DFT results

| formula | space group | system | method | result |
|---|---|---|---|---|
| Pt2Ag3 | R-3m | Zn substituting for Ag (next to 6 Ag and 6 Pt), 1 in 21 | DFT-PBEsol | density of states within about 0.4 eV of the Fermi level 0.386 states/eV per atom |
| (0 1 0) TiNb₂Mo₃ surface | Cmm2 | 9.0 Å film | DFT-r2SCAN | mean distance to the nearest neighbour 2.690 Å; distance between the film's outermost nuclei 6.867 Å; shortest distance between two atoms 2.651 Å |